Simulation summary

C2H4 on the mixed cobalt/silicon-terminated CoSi2 (110) surface / rev-vdW-DF2 / minimum adsorbate–surface C–Si distance 1.92 Å / carbon–hydrogen bond length in the adsorbate 1.10 Å / intra-adsorbate C–C bond length 1.53 Å
SiCl3N(C(CH3)(NCH(CH3)2))(CH(CH3)2)* on Ni/Si-terminated NiSi(111) / rev-vdW-DF2 (remark: a lower, chelated state may have been missed) / minimum adsorbate–surface C–Si distance 2.04 Å / minimum adsorbate–surface N–Si distance 1.80 Å / maximum C-C bond length within the adsorbate 1.54 Å / length of the longest C-N bond within the adsorbed species 1.50 Å / nitrogen–silicon bond length in the adsorbate 1.73 Å / length of the longest Si-Cl bond within the adsorbed species 2.07 Å